When Mg on Al's site next to Mg on Al's site in wurtzite AlN [P63mc] (charge -1, spin 1/2, about Cs symmetry, nucleus: Al with 4 N at 1.85 to 1.90 Å, 2.95 Å from the atom with the most spin) is calculated with PBEsol on HSE06 geometries (remark: the isotropic part lacks core polarization), the isotropic ²⁷Al hyperfine coupling a is 0.32 MHz and the axial ²⁷Al hyperfine coupling b (A∥ = a + 2b) is 0.34 MHz.
When Re on Al's site in α-Al2O3 [R-3c] (charge +2, spin 1, about C1 symmetry, nucleus: Al with 6 O at 1.84 to 1.96 Å, 3.33 Å from the atom with the most spin, the higher in axial coupling's size of 2 such) is calculated with r2SCAN on HSE06 geometries (remark: the isotropic part lacks core polarization), the isotropic ²⁷Al hyperfine coupling a is 9.87 MHz and the axial ²⁷Al hyperfine coupling b (A∥ = a + 2b) is 1.14 MHz.